Computed values

According to HSE06 on r2SCAN geometries, an O atom (bonded to 1 In, 1 Ga and 1 Zn; 2.85 Å from the defect) at an O vacancy holding one H (charge +1; as H on metal; the missing O was bonded to 2 In and 2 Zn; nearest metals Zn at 1.8 Å, Zn at 1.8 Å, In at 2.6 Å, In at 2.7 Å and Ga at 2.8 Å) in amorphous InGaZnO4 (cooled at 270 K/ps) (remark: such values missed their lab check; a learned potential made the glass; the sign means little, as η is near 1) has a quadrupole coupling C_Q of ¹⁷O of -5.80 MHz.
At the LAK on r2SCAN geometries level, an O atom (bonded to 2 Ga and 1 Zn; 2.92 Å from the defect) at interstitial H (charge -1; as H on metal; nearest metals Zn at 1.7 Å, Zn at 1.8 Å, Zn at 1.9 Å, Ga at 3.1 Å and Ga at 3.5 Å) in amorphous GaZnO_x (Ga/Zn = 2/1) (remark: such values missed their lab check; a learned potential made the glass; usually not the lowest form at this charge; includes a lasting rearrangement of the glass) shows a quadrupole coupling C_Q of ¹⁷O of 4.28 MHz.
According to LAK on r2SCAN geometries, an O atom (bonded to 2 In and 1 Zn; to 2 In, 1 Ga and 1 Zn without the defect; 2.85 Å from the defect) at an O vacancy (charge +2; the missing O was bonded to 4 In; nearest metals In at 2.1 Å, In at 2.5 Å, In at 2.6 Å, In at 2.7 Å and Zn at 3.6 Å) in amorphous oxide with a metal composition of In:Ga:Zn = 2:1:1 (remark: such values missed their lab check; a learned potential made the glass) has a quadrupole coupling C_Q of ¹⁷O of 2.90 MHz.
At the LAK on r2SCAN geometries level, an O atom (bonded to 1 In and 2 Ga at 1.84 to 2.35 Å) in amorphous oxide with a metal composition of In:Ga:Zn = 1:3:2 (no defects, quench #7) (remark: such values missed their lab check; a learned potential made the glass) shows a quadrupole coupling C_Q of ¹⁷O of 5.71 MHz.
At the r2SCAN meta-GGA level, an O atom (bonded to 3 In and 1 Zn; 2.96 Å from the defect) at interstitial H (charge -1; as H on metal; nearest metals In at 1.9 Å, In at 2.0 Å, Zn at 3.1 Å, Zn at 3.3 Å and Zn at 3.5 Å) in amorphous oxide with a metal composition of In:Ga:Zn = 2:1:2 (remark: such values missed their lab check; a learned potential made the glass; usually not the lowest form at this charge; includes a lasting rearrangement of the glass; the sign means little, as η is near 1) shows a quadrupole coupling C_Q of ¹⁷O of 2.91 MHz and a field-gradient asymmetry η of 0.92.
According to HSE06 on r2SCAN geometries, an O atom (bonded to 3 Ga; 3.34 Å from the defect) at an O vacancy (charge 0; the missing O was bonded to 3 Ga; nearest metals Ga at 1.3 Å, Ga at 1.7 Å, Ga at 2.4 Å, Ga at 3.3 Å and Ga at 3.7 Å) in amorphous Ga2O3 (remark: such values missed their lab check; a learned potential made the glass) has a quadrupole coupling C_Q of ¹⁷O of 5.84 MHz.
According to r2SCAN meta-GGA, an O atom (bonded to 3 In at 2.04 to 2.15 Å) in amorphous In2O3 (defect-free, quenched sample 2) (remark: such values missed their lab check; a learned potential made the glass) has a quadrupole coupling C_Q of ¹⁷O of 5.14 MHz and a field-gradient asymmetry η of 0.31.
At the LAK on r2SCAN geometries level, an O atom (bonded to 2 In and 1 Ga; 2.63 Å from the defect) at an O vacancy (charge 0; the missing O was bonded to 1 In, 1 Ga and 1 Zn; nearest metals Ga at 1.5 Å, Zn at 1.6 Å, In at 2.1 Å, In at 3.2 Å and In at 3.4 Å) in amorphous oxide with a metal composition of In:Ga:Zn = 4:2:3 (remark: such values missed their lab check; a learned potential made the glass) shows a quadrupole coupling C_Q of ¹⁷O of 5.14 MHz.